| compound | symmetry | theory | shear modulus μ [GPa] | Young's modulus [GPa] | Poisson coefficient | density [g/cc] | bulk modulus B [GPa] | elastic anisotropy (universal index) |
|---|---|---|---|---|---|---|---|---|
| rhombohedral CaCu3 | No. 166 | r2SCAN meta-GGA | 33.1 | 87.9 | 0.33 | 6.06 | 85.2 | 0.15 |
| rhombohedral Ti5C4N | No. 166 | r2SCAN meta-GGA | 206 | 492 | 0.20 | 5.00 | 269 | 0.00 |